| Compound | Space group | System | Theory | Longitudinal modulus, as AMSET was given it [GPa] |
|---|---|---|---|---|
| MgHfN$_{2}$ | R-3m, rhombohedral | temperature: 300, carriers: holes, doping: 19 | strained cells' stresses (r2SCAN+rVV10) | 403 |